Simulation summary

At the r²SCAN level, Bi₂SrLi₂ (I4/mmm, #139) shows a formation energy of -0.7 eV/atom.
According to HSE06 with spin-orbit coupling, PbCs₂O₃ (Cmcm, #63) has a spin splitting at the conduction edge in HSE06 of 0.000 meV, a band gap with spin-orbit coupling in HSE06 of 2.93 eV, a spin splitting at the valence edge in HSE06 of 0.000 meV, a Rashba coefficient of the conduction edge in HSE06 of 0.00 eV Å, a Rashba coefficient of the valence edge in HSE06 of 0.00 eV Å and an excess of the least direct gap over the band gap with spin-orbit coupling in HSE06 of 0.01 eV.
According to r²SCAN+rVV10, Cs4SnSiP4 (C2) has a shear modulus of 7.2 GPa and a Young's modulus of 19.2 GPa.
According to r²SCAN, static, by perturbation theory, InMgP₃O₉ (P6̄c2, #188) has a powder-averaged static d of 0.16 pm/V and a largest static d for like polarisations of 0.23 pm/V.